Computed values

HSE gives the nitrogen-nitrogen pair (N_i–N_i) in aluminum nitride (AlN) (charge +1, spin 1/2, about C1 symmetry, nucleus: N with 1 N at 1.40 Å and 3 Al at 1.88 to 1.93 Å, 1.4 Å from the atom with the most spin) a ¹⁴N isotropic hyperfine coupling constant of 0.10 MHz, a dipolar hyperfine coupling T of ¹⁴N (A∥ = A_iso + 2T) of 3.55 MHz, a ¹⁴N quadrupole coupling constant e²qQ/h of 5.10 MHz, an EFG asymmetry (Vxx − Vyy)/Vzz of 0.06, a net unpaired spin inside the atomic Voronoi polyhedron of 0.054 electrons and an atomic p spin population ρp (PAW sphere) of 0.031 electrons.
HSE gives Be on B's site next to Be on B's site in h-BN (P63/mmc) (at the measured lattice, charge 0, spin 1, about C1 symmetry, nucleus: N with 2 B at 1.42 to 1.43 Å and 1 Be at 1.60 Å, 2.54 Å from the atom with the most spin) a ¹⁴N isotropic hyperfine coupling constant of 9.01 MHz, a dipolar hyperfine coupling T of ¹⁴N (A∥ = A_iso + 2T) of 3.96 MHz, a ¹⁴N quadrupole coupling constant e²qQ/h of -1.20 MHz, an EFG asymmetry (Vxx − Vyy)/Vzz of 0.52, a net unpaired spin inside the atomic Voronoi polyhedron of 0.146 electrons and a s-projected spin magnetization within the atom's PAW sphere of 0.008 electrons.